{"compound": "ThZn4 (100) surface", "space_group": "I4/mmm, tetragonal", "system": "t_film = 6.3 Å", "method": "GGA-PBEsol", "E_vac − EF [eV]": 4.09}
{"compound": "AsC2InV4", "space_group": "P-6m2, hexagonal", "system": "substitutional Ti on the vanadium site (site 2 of 2), on 1 of 16 sublattice sites", "method": "SOGGA", "average DOS within approximately ±0.4 eV of the Fermi level [states/eV per atom]": 0.588}